Simulation summary

RbHgAs (space group P63/mmc), (0001) surface | r2SCAN+rVV10 | surface energy γ 0.47 J/m2
Hf3O (space group R-3c), (10-11) surface | r2SCAN+rVV10 | surface energy γ 2.51 J/m2
AlSb (space group F-43m) | the study of doping limits (r2SCAN, against HSE06's band edges) | p-type pinning energy relative to the VBM -0.58 eV | n-type Fermi-level pinning position below the conduction band edge -0.04 eV | lower of the n-type and p-type doping limits -0.58 eV
Cu₃Cl₄ (space group I4̄2m) | r²SCAN | net spin moment 0.14 μ_B/atom
Ba2AsS3I (space group Pnma) | r2SCAN+rVV10 | density 4.53 g/cm^3 | ΔE vs. competing phases -45 meV per atom | E_coh 4.28 eV atom⁻¹
Ca₂ZrO₄ (space group Pbam) | HSE | ΔH_f -3.31 eV atom⁻¹
LaAg2Si2 (space group I4/mmm) | GGA-PBEsol | ΔH_f -0.54 eV atom⁻¹
Ce₂Ni₅B₄ (space group C2/m) | r²SCAN | largest local moment 0.64 μB | magnetisation μ_0M 0.00 T | absolute DOS spin polarization at E_F 0.00 % | min(E_non-FM) − E_FM -21 meV per magnetic atom
ordered inverse spinel Zn₂TiO₄ | r2SCAN+rVV10 (on a learned potential's structures, which DFT didn't relax again where its forces were small, with any size correction from that potential's own relaxations) | migration barrier E_m for 3D O diffusion by the vacancy mechanism 1.10 eV
HfPtAl (space group Pnma) | r²SCAN | net spin moment 0.00 μ_B/atom
V₅C₂ (space group C2/m), (111̄) surface plane | r²SCAN | workfunction 3.49 eV
LiNdO2 (space group P21/c), (111) surface | r²SCAN | surface energy γ 1.12 J/m2
K2Cu2SnTe4 (space group Fmm2) | HSE | computed E_g^dir 1.01 eV | computed SOC-corrected band gap 0.89 eV | density 5.08 g/cm^3 | ΔE vs. competing phases 9 meV per atom
Hg₇Cd₈WSe₈S₈ (space group P1) | r2SCAN+rVV10 | net spin moment 0.00 μ_B/atom
BaSm₂Mo₄O₁₆ (space group C2/c) | r²SCAN | density 5.46 g/cm^3 | ΔE vs. competing phases -4 meV per atom
ZrTi15S32 (space group R-3m) | r2SCANh | computed band gap E_g 0.32 eV